| Compound | Case | Method | Remark | XPS chemical shift of Ga 2p3/2 from the substrate component [eV] |
|---|---|---|---|---|
| bare β-Ga2O3(010) | surface Ga atom (bonded to 3 O, and to Cl of the adsorbate; 0.3 Å below the adsorbate-free surface's top heavy atom; one of 5 alike) beside reacted TaCl5 (split into Cl4Ta (on Ga and O) and Cl (on Ga)), coverage 0.73 per nm² | PBEsol ΔSCF on r2SCAN+rVV10 geometries | its lab check passed, but had no case like this; the surface is metastable, as it has a lower form; other products may be lower | 0.24 |